Calculations on cubic Cs₈N₂BrCl (#216) with PBE0 (remark: doubtful: it includes the strain energy of another functional's geometry) yield a ΔH_mix relative to Cs₄NBr (P4̄3m) and Cs₄NCl (P4̄3m) of 1.644 meV atom⁻¹.